Pd$_{2}$La$_{2}$SiAs (P-6m2, hexagonal), (11-20) facet, 10.7 Å film | DFT-HSE06 | theoretical band gap E$_{g}$ 0.00 eV
Y6SiTe3S2 (C2/m), neutral S vacancy, 36-atom cell, from the pure elements | rev-vdW-DF2 (remark: doubtful: it includes the strain energy of another functional's geometry) | E$_{form}$ 5.15 eV
Cu$_{7}$Ag$_{2}$ (C2/m, monoclinic) | MACE-MPA-0 (machine-learned potential) | cell volume per atom 13.4 Å3/atom
AlTi$_{2}$ (Pnma, orthorhombic) | PET-OMat-S (machine-learned potential) | cell volume per atom 16.7 Å3/atom